First-principles data

compound, symmetry, theory, remark, result
GeNb3(PO4)6, R3, r2SCAN, -, gap slope with pressure 45.7 meV/GPa; calculated gap slope with log volume -2.79 eV; calculated least direct gap slope with log volume -2.82 eV; hydrostatic bulk modulus 61.1 GPa
RbK2TbV2O8, P-3m1, r2SCAN, 4f levels left out, gap slope with pressure 6.9 meV/GPa; calculated gap slope with log volume -0.34 eV; calculated least direct gap slope with log volume -0.33 eV; hydrostatic bulk modulus 49.3 GPa
C5H9DyN2O8, C2221, r²SCAN+rVV10, 4f levels left out, gap slope with pressure -19.4 meV/GPa; calculated gap slope with log volume 0.82 eV; calculated least direct gap slope with log volume 0.48 eV; hydrostatic bulk modulus 42.1 GPa
α-Cu2P2O7, C2/c, r2SCAN, -, gap slope with pressure -37.0 meV/GPa; calculated gap slope with log volume 2.54 eV; calculated least direct gap slope with log volume 2.90 eV; log moment slope with log volume 0.03; hydrostatic bulk modulus 68.7 GPa
YN, P63/mmc, r2SCAN, -, gap slope with pressure -7.3 meV/GPa; calculated gap slope with log volume 1.00 eV; calculated least direct gap slope with log volume 1.97 eV; hydrostatic bulk modulus 137 GPa
Ba2Cd(BO3)2, C2/m, r2SCAN, -, gap slope with pressure 63.5 meV/GPa; calculated gap slope with log volume -5.20 eV; calculated least direct gap slope with log volume -5.20 eV; hydrostatic bulk modulus 81.9 GPa
Ga2TeSe2, I41md, r²SCAN+rVV10, -, gap slope with pressure -73.8 meV/GPa; calculated gap slope with log volume 2.05 eV; calculated least direct gap slope with log volume 0.63 eV; hydrostatic bulk modulus 27.8 GPa
CHLiO2, C2/c, r²SCAN+rVV10, -, gap slope with pressure -97.0 meV/GPa; calculated gap slope with log volume 1.67 eV; calculated least direct gap slope with log volume 1.27 eV; hydrostatic bulk modulus 17.2 GPa
CrBr2, C2/m, r²SCAN+U+rVV10, -, gap slope with pressure -120 meV/GPa; calculated gap slope with log volume 2.07 eV; calculated least direct gap slope with log volume 2.07 eV; log moment slope with log volume 0.07; hydrostatic bulk modulus 17.3 GPa
NiO2, R-3m, r²SCAN+U+rVV10, -, gap slope with pressure -87.6 meV/GPa; calculated gap slope with log volume 2.98 eV; calculated least direct gap slope with log volume 2.14 eV; hydrostatic bulk modulus 34.0 GPa
La2YScO6, P21/c, r2SCAN, -, gap slope with pressure 10.6 meV/GPa; calculated gap slope with log volume -1.64 eV; calculated least direct gap slope with log volume -1.91 eV; hydrostatic bulk modulus 155 GPa
MgZn3Te4, I-42m, r²SCAN+rVV10, -, gap slope with pressure 87.0 meV/GPa; calculated gap slope with log volume -4.20 eV; calculated least direct gap slope with log volume -4.20 eV; hydrostatic bulk modulus 48.3 GPa
AlMoO4, Cmmm, r²SCAN+U, -, gap slope with pressure -1.5 meV/GPa; calculated gap slope with log volume 0.36 eV; calculated least direct gap slope with log volume 0.18 eV; log moment slope with log volume 0.75; hydrostatic bulk modulus 245 GPa
Na2CoSi4O10, P-1, r²SCAN+U, -, gap slope with pressure -3.8 meV/GPa; calculated gap slope with log volume 0.17 eV; calculated least direct gap slope with log volume -0.01 eV; log moment slope with log volume 0.00; hydrostatic bulk modulus 44.7 GPa
Ba2InGaS5, Cmc21, r²SCAN+rVV10, -, gap slope with pressure -1.5 meV/GPa; calculated gap slope with log volume 0.07 eV; calculated least direct gap slope with log volume -0.35 eV; hydrostatic bulk modulus 48.0 GPa
SrMnN2, Cmce, r2SCAN, -, gap slope with pressure 1.3 meV/GPa; calculated gap slope with log volume -0.13 eV; calculated least direct gap slope with log volume -0.11 eV; log moment slope with log volume 0.83; hydrostatic bulk modulus 95.8 GPa